Ta4Nb5Pt2 [C2/m]
functional: DFT-r2SCAN
partial DOS of Ta 5d states at E_F per eV and Ta atom: 0.65
partial DOS of Nb 4d states at E_F per eV and Nb atom: 0.63
partial DOS of Pt 5d states at E_F per eV and Pt atom: 0.29

Ti3Mn4Ge4 [Immm]
functional: DFT-r2SCAN
partial DOS of Ti 3d states at E_F per eV and Ti atom: 0.77
partial DOS of Mn 3d states at E_F per eV and Mn atom: 0.64
partial DOS of Ge 4s states at E_F per eV and Ge atom: 0.010
partial DOS of Ge 4p states at E_F per eV and Ge atom: 0.19